- Cs2GdGaSe4 (space group Fddd, orthorhombic): r2SCAN+rVV10 energy of formation -1.33 eV/atom
- Lu4Y2Os9Al3 (space group R-3m, rhombohedral): r²SCAN energy of formation -0.45 eV/atom
- NaVMoCl6 (space group P312, trigonal): r2SCAN+U+rVV10 energy of formation -1.52 eV/atom
- HfTiSe6 (space group Pm, monoclinic): r2SCAN+rVV10 energy of formation -1.06 eV/atom
- SrCa2Tl (space group I-4, tetragonal): PBE energy of formation -0.24 eV/atom
- ScPt2Al (space group P63/mmc): r²SCAN energy of formation -1.25 eV/atom
- CsLi3Te2 (space group P-3m1): r²SCAN energy of formation -1.20 eV/atom
- CsAlTe3 (space group P2_1/c, monoclinic): r2SCAN+rVV10 energy of formation -0.79 eV/atom